Calculated properties

bare Au(111), ordered monolayer of the phosphonic acid C12H24F3O3P (R-PO(OH)2 → RPO3H* + ½ H2, R = 12,12,12-trifluorododecyl) by r2SCAN+rVV10 on rev-vdW-DF2 geometries (remark: this kind of calculation missed its lab check; without the herringbone reconstruction) → grafting density σ with minimum energy per molecule (σ = 3.43, 3.92 or 4.58) 4.58 molecules/nm²
(101) surface of α-cristobalite SiO₂ with 4.9 Q³ silanols/nm², band of the Si-O stretch of OH bonded to Hf and Si (one mode per cell) at the reacting site after the step O-HfCl3* + H2S → O-HfCl2(SH)* + HCl (earlier: HfCl4 binds at O-H and loses Cl as HCl), in-plane cell area of 1.6 nm² by r2SCAN+rVV10 (remark: such values missed their lab check in r2SCAN+rVV10; the product may have lower forms) → harmonic frequency ω 824 cm-1, vibrational wavenumber in the harmonic approximation with hydrogen exchanged for deuterium 799 cm-1